Computed values

crystal & space group & case & method & remark & E$_{vac}$ − E$_F$ [eV] \\
\hline
tetragonal Zr$_2$TiCu(110) surface & P4/mmm, #123 & 6.5 Å film & MS-PBEl & - & 3.69 \\
Ru$_{2}$Si$_{2}$U & I4/mmm, No. 139 & (100) slab, d$_{slab}$ = 6.2 Å & PBEsol & not the ground state & 4.33 \\
Pd3In2As & Cmc21 & (100) surface, 11.6 Å film & PBEsol & - & 4.31 \\
CuVO3 & Cm & (010) surface, 7.8 Å film & r2SCAN & doubtful & 5.23 \\
hexagonal SrPtZn(11$\bar{2}$0) surface & P$\bar{6}$m2, #187 & 8.6 Å film & HSE06 & - & 3.01 \\
LaNb2Al4 & I4/mmm & (100) surface, 7.0 Å film & HSE03 & - & 4.30 \\
hexagonal Sc$_3$Ru$_2$PdIn$_3$(10$\bar{1}$0) surface & P$\bar{6}$2m, #189 & 6.6 Å film & r2SCAN & - & 3.67 \\
tetragonal YCu$_4$Zn$_2$(101) surface & I4/mmm, #139 & 11.6 Å film & vdW-DF3-opt1 & - & 4.77 \\
HfPt2Cu & I4/mmm & (100) surface, 4.0 Å film & r2SCAN & - & 4.75 \\
tetragonal VNi(001) surface & P4/nmm, #129 & 10.8 Å film & WC & - & 3.26 \\
hexagonal ScPdGa(11$\bar{2}$0) surface & P$\bar{6}$m2, #187 & 13.1 Å film & PBEsol & - & 4.34 \\
tetragonal NiB(110) surface & I4$_1$/amd, #141 & 6.2 Å film & TM & - & 5.37 \\